| crystal | theory | activation barrier from the adsorbed reactant [eV] |
|---|---|---|
| H-transfer step from adsorbed MoHO2I to the Mo(110) surface, MoHO2I* → MoO2I* + H* | RPBE//rev-vdW-DF2 | 0.35 |